{"compound": "Ca2H6Ni", "space_group": "Fm-3m", "method": "r²SCAN", "volumetric mass density [g/cm3]": 2.80, "energy relative to the most stable decomposition products [meV/atom]": 26, "cohesive energy per atom [eV/atom]": 3.06, "DOS at EF [per eV per atom]": 0.02}
{"compound": "KAuBr2", "space_group": "I-42m", "method": "r²SCAN+rVV10", "volumetric mass density [g/cm3]": 5.29, "energy relative to the most stable decomposition products [meV/atom]": 53, "cohesive energy per atom [eV/atom]": 2.95}
{"compound": "In2Ir3S2", "space_group": "R-3m", "method": "r²SCAN", "volumetric mass density [g/cm3]": 11.44, "energy relative to the most stable decomposition products [meV/atom]": 3, "cohesive energy per atom [eV/atom]": 4.99, "DOS at EF [per eV per atom]": 0.55}
{"compound": "S2Te", "space_group": "P-3m1", "method": "r²SCAN", "volumetric mass density [g/cm3]": 4.10, "energy relative to the most stable decomposition products [meV/atom]": 113, "cohesive energy per atom [eV/atom]": 2.61}